Formula	System	Method	Zero-point correction to the adsorption energy before reaction [eV]	Zero-point correction to the reaction energy (from the separated reactants to the separated products) [eV]
(101) surface of α-cristobalite SiO₂ with 4.9 F/nm²	ligand transfer F* + Zn(acac)2 → acac* + ZnF(acac), which hands acac to a top Si atom (originally bonded to 3 O and 1 F), 1.63 nm² cell	r2SCAN+rVV10	0	-0.01